Simulation summary

transition-state theory on ωB97M-V//r2SCAN+rVV10 run on amorphous SiO2 with 4.1 OH/nm², reaction O-H* + O-SiHMe2* → (O)2SiMe2* + H2 (later ligand exchange; following O-H* + SiH2Me2 → O-SiHMe2* + H2; the grafted Si is bonded to one O of the surface), in-plane supercell area 1.45 nm² (remark: r2SCAN+rVV10 missed its lab check on barriers; one patch of a glass that a learned potential made) finished: log10 of the rate coefficient for crossing the barrier, in s⁻¹, at 100 °C = -11.2, log10 of the rate coefficient for crossing the barrier, in s⁻¹, at 200 °C = -6.5, log10 of the rate coefficient for crossing the barrier, in s⁻¹, at 300 °C = -3.4, log10 of the rate coefficient for crossing the barrier, in s⁻¹, at 400 °C = -1.3
BEEF-vdW on rev-vdW-DF2 geometries run on bare NiAl(110), ordered monolayer of the thiol C11H25NS (R-SH → RS* + ½ H2, R = 11-aminoundecyl), 3.46 molecules per nm², 2 per cell (remark: not checked against measurements) finished: reaction energy per molecule relative to the uncoated surface and gas-phase molecules (negative = favorable) = -1.55 eV, surface work function prior to functionalisation = 4.91 eV
CCSD(T)//ωB97X-D3(BJ) run on dissociative electron attachment to gas-phase Co(SiH3)(CO)3 producing Co(SiH3)(CO)2⁻ and CO (remark: not checked against measurements; some of this molecule's thresholds have a large triples correction; spin-contaminated) finished: 0 K thermochemical threshold energy = 0.14 eV
PBEsol ΔSCF on r2SCAN+rVV10 geometries run on bare β-Si3N4(0001), Si atom (in C8H19N2Si; bonded to H and 2 N, and to N of the surface) of reacted SiH2(NHtBu)2 (split into C8H19N2Si (on N and Si), H (on Si) and 2 × H (on N)), coverage 0.67 per nm² (remark: not checked against measurements; the surface is metastable, as it has a lower form; other products may be lower) finished: core-level Si 2p3/2 binding-energy shift (relative to Si bonded to 2 H and 2 N in gaseous SiH2(NHtBu)2) = 0.83 eV